DFT results

Crystal, System, Theory, Remark, Result
reaction Rh(C2H4)2(Cp)* → Rh(cyclo[CCHCHCHCH])(C2H4)2* + H* on Rh(111) precovered with 5.7 NH per nm², 1.57 nm² cell, RPBE//rev-vdW-DF2, it binds differently on the clean surface, "transition-state energy relative to that on the clean surface, both referenced to the gas phase 0.81 eV"
amorphous Si3N4 with 4.3×10¹⁴ cm⁻² NH2 and 4.3×10¹⁴ cm⁻² NH, "reaction [C5HF6O2]* + MoO2Cl2 → Cl* + [C5HF6O2]MoO2Cl at a full inhibitor layer of hexafluoroacetylacetone (enol) (bound by Hhfac + NH2* → C5HO2F6* + NH3; 1.7 per nm²), 1.16 nm² cell", optB88-vdW//r2SCAN+rVV10, not checked against measurements; its edge-sharing tetrahedra may be unusually reactive; one patch of a glass that a learned potential made; the slab has a lower form, "transition-state level, with the zero of energy at the separated reactants 1.20 eV; energy barrier with respect to the adsorbed state 1.73 eV; E(adsorbed products) − E(separated reactants) -0.03 eV; ΔE, separated reactants → separated products 0.73 eV"